First-principles data

Formula  Symmetry  Theory  Height above the crystal of the lowest other structure found, as a learned potential alone relaxes both [meV per atom]
RbK3SnO3  P1  the learned potential PET-MAD  -39
Ta2NbN3  P-62m  the learned potential PET-MAD  3